Simulation summary

Task: estimate the DFT-LDA result for the (11-20) surface of Cd2Zn3S3Se2 [R3m] (6.0 Å film).
Answer: CBM depth below vacuum 4.03 eV

Task: estimate the PBE+D3(BJ) result for a sheet of InS [P6_3/mmc] (thickness 1 layer).
Answer: CBM depth below vacuum 4.55 eV

Task: estimate the DFT (PBE) result for a sheet of ordered BiTa0.5Nb0.5Se4.
Answer: work function Φ 5.44 eV

Q: What does DFT (PBEsol) give for ordered Sn0.25Ge0.125Si0.625 [Cm]?
A: The lattice constant a is 8.072 Å, the b-axis length is 8.131 Å, the lattice parameter c is 5.738 Å and the angle between the a and c axes of the conventional cell is 90.22 deg.